Simulation summary

crystal & space group & system & method & remark & result \\
\hline
Al4 C1 N2 O1(110) surface & I-42m & top layer Al$_{2}$CO, then Al$_{2}$N$_{2}$, from the bulk band edges & DFT-r2SCAN & - & IP 5.92 eV \\
RbMnF4·H2O & C2/c & (10-1) surface, ending in H over HO, from the bulk band edges & r2SCAN+U & - & IP 6.23 eV \\
Al45 V7(20-1) surface & C2/m & top layer Al, then 4 Al & DFT-r2SCAN & - & workfunction 4.37 eV \\
MnU2N3 & Immm & (101) surface, ending in U over N & DFT-r2SCAN & - & γ$_{surf}$ 1.80 J m⁻² \\
baddeleyite-type HfO$_{2}$ & - & F at an interstitial site neighboring a Ba-on-Hf substitution & DFT-r2SCAN & Ba_Hf–F_i can rearrange into a lower defect & acceptor level (0/−) above E$_{v}$ 0.35 eV; transition level (−/3−) above E$_{v}$ 1.40 eV \\
Fe1 Pt5(131) surface & Cmmm & top layer Fe1 Pt5, then Fe1 Pt5 & DFT-r2SCAN & - & workfunction 5.44 eV \\
In1 Si1 Te3 & C2/m & Sb-on-Te substitution, 8j site at (0.24, 0.17, 0.74) & DFT-HSE06 & - & transition level (+/−) above E$_{v}$ 0.45 eV; transition level (+/−) below E$_{c}$ 0.65 eV \\
Ba4 O6 Zr1(11-20) surface & R-3c & top layer 2 Ba, then 2 O, from the bulk band edges & DFT-r2SCAN & - & IP 3.61 eV \\
S4 Ta1(010) surface & C2/c & top layer S, then 2 S, from the bulk band edges & DFT-HSE06 & - & EA 3.24 eV \\
TcAl6 & Cmcm & (001) surface, ending in half a plane of Al over Al & DFT-r2SCAN & - & tensile surface stress τ averaged over in-plane directions 0.6 N/m \\
SmBCO (Ba2SmCu3O7) & - & (0 0 1) surface plane, top layer Cu, then 2 O & DFT-r2SCAN & - & workfunction 5.84 eV \\
double perovskite BaYCo$_{2}$O$_{5}$(012) surface & Pmma & top layer a half layer of O, then 2 O, 2 O, Co, Ba$_{2}$Y$_{2}$Co$_{2}$, Co, 2 O, 2 O, 2 O and 2 O & DFT-r2SCAN & - & local magnetic moment of the topmost Co atoms 2.21 μB \\